Computed values

PBE run on α-titanium [#194], +1.5% strain applied along the [1-100] axis finished: avg. transverse strain εT = -0.473 %
PBEsol run on chalcopyrite MgSiN2 [I-42d], -0.5% uniaxial strain along [001] finished: avg. transverse strain εT = 0.192 %
PBE run on NbCrSi [P-62m], -0.8% uniaxial strain along [11-20] finished: avg. transverse strain εT = 0.253 %
PBEsol run on Ge3Si3N8 [#146], +1.5% strain applied along the [0001] axis finished: avg. transverse strain εT = -0.296 %
PBE run on Sr3CrN3 [#176], +3% strain applied along the [1-100] axis finished: avg. transverse strain εT = -0.462 %
PBE run on SrCaAl2O6 [#123], -0.75% strain applied along the [001] axis finished: avg. transverse strain εT = 0.195 %
PBEsol run on CoPd [#187], +2.4% strain applied along the [11-20] axis finished: avg. transverse strain εT = -0.744 %
PBEsol run on Cu2CdSiSe4 [#82], +1.5% strain applied along the [001] axis finished: avg. transverse strain εT = -0.598 %
r2SCAN run on HfTa2MoC4 [#160], -1.5% strain applied along the [1-100] axis finished: avg. transverse strain εT = 0.363 %
PBE+D3(BJ) run on NbMoS4 [#187], +1% strain applied along the [11-20] axis finished: avg. transverse strain εT = -0.186 %
PBE run on SnPb2S3 [#139], -0.75% strain applied along the [001] axis finished: avg. transverse strain εT = 0.083 %
PBEsol run on Zr5Ge3 [#193], +3% strain applied along the [0001] axis finished: avg. transverse strain εT = -0.454 %
PBE run on TaWC2 [#166], +1.2% strain applied along the [1-100] axis finished: avg. transverse strain εT = -0.330 %
rev-vdW-DF2 run on CuGeSb2Te5 [#156], -1.5% strain applied along the [1-100] axis finished: avg. transverse strain εT = 0.589 %
PBE+D3(BJ) run on MgSn3O4 [Cm], +1.2% uniaxial strain along [001] finished: avg. transverse strain εT = -0.155 %
PBE run on Mg4MnO5 [#166], +0.8% strain applied along the [0001] axis finished: avg. transverse strain εT = -0.144 %